Calculated properties

alpha-CoV2O6 (C2/m); r2SCAN+U; relative increase in magnetic moments upon 1% volume expansion: 0.02 %